DFT results

With r2SCAN with spin-orbit coupling, we obtain for YBiSe₃ in R3m a spin splitting at the top of the valence band with the r2SCAN meta-GGA of 98 meV, a coefficient of the k-linear term in the valence-band-edge spin splitting calculated with r2SCAN of 1.11 eV Å, a Rashba character of the spin texture around the valence band maximum in r²SCAN of 100 %, a r²SCAN VB-edge uniaxial spin fraction of 50 % and an overall proportion of VBM spin polarization along one axis from r2SCAN of 50 %. With r2SCAN with spin-orbit coupling, we obtain for LuBi₂₄Ga₇O₄₈ in Cm a spin splitting at the top of the valence band with the r2SCAN meta-GGA of 0.000 meV, a coefficient of the k-linear term in the valence-band-edge spin splitting calculated with r2SCAN of 0.04 eV Å, a Rashba character of the spin texture around the valence band maximum in r²SCAN of 0.00 %, a r2SCAN spin splitting at the conduction band minimum of 152 meV and a r²SCAN linear spin-splitting constant α_CBM of 0.83 eV Å. Calculations on Mg₂CdTe₃ in Cc with r2SCAN with spin-orbit coupling yield a spin splitting at the top of the valence band with the r2SCAN meta-GGA of 0.000 meV, a coefficient of the k-linear term in the valence-band-edge spin splitting calculated with r2SCAN of 0.04 eV Å, a Rashba character of the spin texture around the valence band maximum in r²SCAN of 0.00 %, a r2SCAN spin splitting at the conduction band minimum of 0.000 meV and a r²SCAN linear spin-splitting constant α_CBM of 0.03 eV Å. Calculations on HgGa2Te2 in R-3m with r2SCAN with spin-orbit coupling yield a spin splitting at the top of the valence band with the r2SCAN meta-GGA of 0.000 meV, a coefficient of the k-linear term in the valence-band-edge spin splitting calculated with r2SCAN of 0.00 eV Å, a Rashba character of the spin texture around the valence band maximum in r²SCAN of 0.00 %, a r2SCAN spin splitting at the conduction band minimum of 0.000 meV and a r²SCAN linear spin-splitting constant α_CBM of 0.00 eV Å.